Calculated properties

Ni6AuZn2 (C2/m) by r2SCAN → V_zz(Zn) 0.76 ×10²¹ V/m², EFG asymmetry parameter η at the Zn site 0.45, magnitude of the Zn quadrupole coupling constant 2.23 MHz, frequency of the uppermost Zn NQR line 0.646 MHz
Sc2Zn3Sn3 (Pmmm) by r2SCAN → V_zz(Sc) -0.25 ×10²¹ V/m², EFG asymmetry parameter η at the Sc site 0.66, magnitude of the Sc quadrupole coupling constant 1.33 MHz, frequency of the uppermost Sc NQR line 0.272 MHz
CaLaPd4Ge2 (P-6m2) by r2SCAN → V_zz(Ca) -2.02 ×10²¹ V/m², EFG asymmetry parameter η at the Ca site 0.00, magnitude of the Ca quadrupole coupling constant 1.99 MHz, frequency of the uppermost Ca NQR line 0.427 MHz, V_zz(La) -12.7 ×10²¹ V/m², EFG asymmetry parameter η at the La site 0.00
Ac3SiSe2 (Immm) by r²SCAN+rVV10 → V_zz(Si) 1.07 ×10²¹ V/m², EFG asymmetry parameter η at the Si site 0.72, V_zz(Se) -1.55 ×10²¹ V/m², EFG asymmetry parameter η at the Se site 0.76
Ta2Fe3Rh (P63/mmc) by r2SCAN → V_zz(Ta) 4.77 ×10²¹ V/m², EFG asymmetry parameter η at the Ta site 0.00, magnitude of the Ta quadrupole coupling constant 366 MHz, frequency of the uppermost Ta NQR line 78.4 MHz, V_zz(Fe) 3.13 ×10²¹ V/m², EFG asymmetry parameter η at the Fe site 0.93
NH4V(NH3)O(PO4) (P21) by r²SCAN+U+rVV10 → V_zz(V) 7.57 ×10²¹ V/m², EFG asymmetry parameter η at the V site 0.06, magnitude of the V quadrupole coupling constant 9.51 MHz, frequency of the uppermost V NQR line 2.04 MHz, V_zz(P) 2.36 ×10²¹ V/m², EFG asymmetry parameter η at the P site 0.96
Na4Zn2SnGe (Amm2) by r2SCAN → V_zz(Zn) -12.5 ×10²¹ V/m², EFG asymmetry parameter η at the Zn site 0.02, magnitude of the Zn quadrupole coupling constant 36.9 MHz, frequency of the uppermost Zn NQR line 11.1 MHz, V_zz(Sn) 3.08 ×10²¹ V/m², EFG asymmetry parameter η at the Sn site 0.05
Ti4VIr5 (Pmmm) by r2SCAN → V_zz(V) -1.20 ×10²¹ V/m², EFG asymmetry parameter η at the V site 0.97, magnitude of the V quadrupole coupling constant 1.50 MHz, frequency of the uppermost V NQR line 0.290 MHz
ScCo2P2 (I4/mmm) by r2SCAN → V_zz(Sc) -1.21 ×10²¹ V/m², EFG asymmetry parameter η at the Sc site 0.00, magnitude of the Sc quadrupole coupling constant 6.46 MHz, frequency of the uppermost Sc NQR line 1.38 MHz, V_zz(Co) -1.44 ×10²¹ V/m², EFG asymmetry parameter η at the Co site 0.40
La6Ni2Ir (P21/c) by r2SCAN → V_zz(Ni) -6.75 ×10²¹ V/m², EFG asymmetry parameter η at the Ni site 0.38, magnitude of the Ni quadrupole coupling constant 26.4 MHz, frequency of the uppermost Ni NQR line 13.5 MHz
CuGe2P3 (Imm2) by r2SCAN → V_zz(Cu) 3.26 ×10²¹ V/m², EFG asymmetry parameter η at the Cu site 0.56, magnitude of the Cu quadrupole coupling constant 17.3 MHz, frequency of the uppermost Cu NQR line 9.10 MHz, V_zz(Ge) -5.00 ×10²¹ V/m², EFG asymmetry parameter η at the Ge site 0.08
CsTlAgBr3 (P21/m) by r²SCAN+rVV10 → V_zz(Cs) -6.83 ×10²¹ V/m², EFG asymmetry parameter η at the Cs site 0.77, magnitude of the Cs quadrupole coupling constant 0.567 MHz, frequency of the uppermost Cs NQR line 0.114 MHz, V_zz(Tl) 8.19 ×10²¹ V/m², EFG asymmetry parameter η at the Tl site 0.29
Zr12AgIn3 (P4/mmm) by r2SCAN → V_zz(Ag) -0.40 ×10²¹ V/m², EFG asymmetry parameter η at the Ag site 0.00
KNaSeO4 (I-4) by r2SCAN → V_zz(K) 1.97 ×10²¹ V/m², EFG asymmetry parameter η at the K site 0.00, magnitude of the K quadrupole coupling constant 2.87 MHz, frequency of the uppermost K NQR line 1.44 MHz, V_zz(Na) 0.65 ×10²¹ V/m², EFG asymmetry parameter η at the Na site 0.00
La4ScMg3 (P4/mmm) by r2SCAN → V_zz(Sc) 1.59 ×10²¹ V/m², EFG asymmetry parameter η at the Sc site 0.00, magnitude of the Sc quadrupole coupling constant 8.45 MHz, frequency of the uppermost Sc NQR line 1.81 MHz
ScRuSn (Cmcm) by r2SCAN → V_zz(Sc) 1.07 ×10²¹ V/m², EFG asymmetry parameter η at the Sc site 0.47, magnitude of the Sc quadrupole coupling constant 5.71 MHz, frequency of the uppermost Sc NQR line 1.20 MHz, V_zz(Ru) 2.37 ×10²¹ V/m², EFG asymmetry parameter η at the Ru site 0.23
CrRh8Pt2 (C2/m) by r2SCAN → V_zz(Cr) -0.40 ×10²¹ V/m², EFG asymmetry parameter η at the Cr site 0.41, magnitude of the Cr quadrupole coupling constant 1.44 MHz, frequency of the uppermost Cr NQR line 0.740 MHz
YHg2 (P6/mmm) by r2SCAN → V_zz(Y) -2.22 ×10²¹ V/m², EFG asymmetry parameter η at the Y site 0.00
Y3ZnTe2 (Immm) by r²SCAN+rVV10 → V_zz(Zn) 4.68 ×10²¹ V/m², EFG asymmetry parameter η at the Zn site 0.77, magnitude of the Zn quadrupole coupling constant 13.8 MHz, frequency of the uppermost Zn NQR line 3.79 MHz, V_zz(Te) 3.51 ×10²¹ V/m², EFG asymmetry parameter η at the Te site 0.59
Ba2LaAg6 (P6/mmm) by r2SCAN → V_zz(Ba) 4.63 ×10²¹ V/m², EFG asymmetry parameter η at the Ba site 0.00, magnitude of the Ba quadrupole coupling constant 26.4 MHz, frequency of the uppermost Ba NQR line 13.2 MHz, V_zz(La) -3.36 ×10²¹ V/m², EFG asymmetry parameter η at the La site 0.00
Y8NSe4S3 (R-3m) by r2SCAN → V_zz(N) 0.14 ×10²¹ V/m², EFG asymmetry parameter η at the N site 0.00, magnitude of the N quadrupole coupling constant 0.067 MHz, frequency of the uppermost N NQR line 0.050 MHz, V_zz(S) 1.07 ×10²¹ V/m², EFG asymmetry parameter η at the S site 0.62
Eu2ScSbO6 (Fm-3m) by r2SCAN → V_zz(Eu) 0.00 ×10²¹ V/m², V_zz(Sc) 0.00 ×10²¹ V/m², V_zz(Sb) 0.00 ×10²¹ V/m², V_zz(O) 6.16 ×10²¹ V/m², EFG asymmetry parameter η at the O site 0.00, magnitude of the O quadrupole coupling constant 3.81 MHz
Cs6BaI8 (R-3) by r²SCAN+rVV10 → V_zz(Cs) 2.20 ×10²¹ V/m², EFG asymmetry parameter η at the Cs site 0.95, magnitude of the Cs quadrupole coupling constant 0.183 MHz, frequency of the uppermost Cs NQR line 0.035 MHz, V_zz(Ba) 0.60 ×10²¹ V/m², EFG asymmetry parameter η at the Ba site 0.00
RbCr(CO3)2 (R-3) by r²SCAN+U → V_zz(Rb) -9.27 ×10²¹ V/m², EFG asymmetry parameter η at the Rb site 0.00, magnitude of the Rb quadrupole coupling constant 29.9 MHz, frequency of the uppermost Rb NQR line 15.0 MHz, V_zz(Cr) 0.44 ×10²¹ V/m², EFG asymmetry parameter η at the Cr site 0.00
La2NiPt6B (R-3m) by r2SCAN → V_zz(La) 2.90 ×10²¹ V/m², EFG asymmetry parameter η at the La site 0.00, magnitude of the La quadrupole coupling constant 14.4 MHz, frequency of the uppermost La NQR line 3.09 MHz, V_zz(Ni) -3.31 ×10²¹ V/m², EFG asymmetry parameter η at the Ni site 0.00
Rb2PtP2 (Cmcm) by r²SCAN+rVV10 → V_zz(P) 4.26 ×10²¹ V/m², EFG asymmetry parameter η at the P site 0.48
Ra2LaAg5S6 (C2/m) by r²SCAN+rVV10 → V_zz(Ra) 5.45 ×10²¹ V/m², EFG asymmetry parameter η at the Ra site 0.05, V_zz(La) 4.29 ×10²¹ V/m², EFG asymmetry parameter η at the La site 0.93, magnitude of the La quadrupole coupling constant 21.4 MHz, frequency of the uppermost La NQR line 4.16 MHz
Zr5AlSn2 (I4/mcm) by r2SCAN → V_zz(Al) 1.50 ×10²¹ V/m², EFG asymmetry parameter η at the Al site 0.00, magnitude of the Al quadrupole coupling constant 5.32 MHz, frequency of the uppermost Al NQR line 1.60 MHz, V_zz(Sn) 10.1 ×10²¹ V/m², EFG asymmetry parameter η at the Sn site 0.92
TaRuCu2 (I4/mmm) by r2SCAN → V_zz(Ta) 4.08 ×10²¹ V/m², EFG asymmetry parameter η at the Ta site 0.00, magnitude of the Ta quadrupole coupling constant 313 MHz, frequency of the uppermost Ta NQR line 67.0 MHz, V_zz(Ru) -12.3 ×10²¹ V/m², EFG asymmetry parameter η at the Ru site 0.00
C18H26N2Se2Sn (C2) by r²SCAN+rVV10 → V_zz(N) -7.77 ×10²¹ V/m², EFG asymmetry parameter η at the N site 0.04, magnitude of the N quadrupole coupling constant 3.84 MHz, frequency of the uppermost N NQR line 2.91 MHz, V_zz(Sn) -33.6 ×10²¹ V/m², EFG asymmetry parameter η at the Sn site 0.44
Mn(NH2)2F2 (C2/m) by r²SCAN+rVV10 → V_zz(Mn) 3.65 ×10²¹ V/m², EFG asymmetry parameter η at the Mn site 0.08, magnitude of the Mn quadrupole coupling constant 29.1 MHz, frequency of the uppermost Mn NQR line 8.72 MHz, V_zz(N) -2.54 ×10²¹ V/m², EFG asymmetry parameter η at the N site 0.81
Ag2PdF8 (C2/m) by r2SCAN → V_zz(Ag) 18.6 ×10²¹ V/m², EFG asymmetry parameter η at the Ag site 0.10